ordered Cs₀.₅Na₀.₅Li₂Bi (space group P3m1, #156) by B1WC (remark: doubtful: it includes the strain energy of another functional's geometry) -> energy of mixing ΔE_mix (reference states: CsNa₅Bi₂ and CsLi₅Bi₂, both in space group P3m1) 2.818 meV/atom